{"formula": "ZrPdAs₂ (1 0 0)", "sg": "P4/nmm, no. 129", "case": "slab thickness = 13.5 Å", "xc": "r²SCAN", "work function [eV]": 4.5}
{"formula": "W₃V₄", "sg": "C2/m, no. 12", "xc": "r²SCAN", "N(E) within ~0.4 eV of EF [states/eV per atom]": 0.969}
{"formula": "Rh₂Mg₂Si (1 0 0)", "sg": "P4/mbm, no. 127", "case": "slab thickness = 6.1 Å", "xc": "r²SCAN", "work function [eV]": 3.7}
{"formula": "TaTlF₆ (112̄0)", "sg": "R3̄m, no. 166", "case": "slab thickness = 7.8 Å", "xc": "MS1", "calculated band gap [eV]": 5.5}